Simulation summary

Calculations on gaseous GaMe(AsH3) (name: (arsine)(methyl)gallium) with binary-encounter-Bethe (BEB) theory on G0W0 levels//ωB97X-D3(BJ) (remark: not checked against measurements) yield a total electron-impact ionization cross section Q_ion(50 eV) of 12.6 Å², a total electron-impact ionization cross section Q_ion(70 eV) of 12.8 Å², a total electron-impact ionization cross section Q_ion(100 eV) of 12.0 Å², a total electron-impact ionization cross section Q_ion(200 eV) of 9.21 Å², a total electron-impact ionization cross section Q_ion(500 eV) of 5.42 Å² and a total electron-impact ionization cross section Q_ion(1000 eV) of 3.34 Å².